crystal	symmetry	case	method	remark	result
Hf1 S8 V2 Zr1	C2/m, #12	-	r2SCAN+D3(BJ)	-	formation energy -1.42 eV per atom
Hg4 S1 Te3	P-4m2, #115	point defect Zn_Hg (next to 4 Te), 1-in-16 replacement	TM	-	calculated gap between filled and empty levels 0.000 eV
Ag1 Ni1 Pt2	-	film, in (11-20) orientation,, ~8 Å thick, outermost Ag replaced by Zn	HSE06	-	calculated band gap 0.00 eV
BaRh2In	R-3m	-	SevenNet-0 (machine-learned potential)	-	volume 25.7 Å³ per atom
Mo1 S2 Se1 Te1 Ti1	Pm, #6	-	HSE06+D3(BJ)	-	calculated band gap 0.00 eV
Ta4CoSi	P4/mcc	(101) surface, 7.7 Å film	HSE06	-	work function 4.30 eV
Mg1 Pd1 Rh1 Zn1	F-43m, #216	(1 1 0) surface plane, 4.3 Å thin film	vdW-DF-C09	-	work function 4.11 eV
Br2 Cl4 Nb1 Rb2	I4/mmm, #139	-	PBEsol+DMFT	-	largest lasting moment of a d shell in the paramagnet 0.923 μB; largest instantaneous moment of a d shell 1.619 μB
NbV2S6	Cm	-	PBEsol	doubtful: it includes the strain energy of another functional's geometry	formation energy -1.05 eV per atom
C2 Hf2 N1 Zr1	P3m1, #156	-	MACE-MPA-0 (machine-learned potential)	-	shear modulus (Hill average) 186.6 GPa; Young's modulus (Hill average) 455.5 GPa; elastic constant C11 524.9 GPa; elastic constant C12 151.9 GPa; elastic constant C13 150.0 GPa; elastic constant C33 492.0 GPa
NbW3Mo2	Imma	(110) surface, 8.1 Å film	vdW-DF3-opt2	-	work function 4.28 eV
Ru1 Sb1	Pnma, #62	-	HSE06	doubtful: it includes the strain energy of another functional's geometry	formation energy -0.29 eV per atom
Cl1 O2 Sb1 Sr1	Cmcm, #63	neutral point defect Sb_Sr, supercell of 30 atoms	LAK	-	net spin moment of the cell 1 μB; largest spin moment on one atom 0.297 μB
Nb1 O5 V1	P4/nmm, #129	-	optPBE-vdW	-	calculated smallest direct gap 1.801 eV
Ag2 Al4 Cu1	Imm2, #44	-	HISS	-	density of states within about 0.4 eV of the Fermi level 0.272 states/eV per atom
Mn2CoAl	F-43m	W substituting for Mn (next to 4 Co and 4 Mn), 1 in 16	r2SCAN+rVV10	-	net spin moment of the cell 63 μB; largest spin moment on one atom 3.790 μB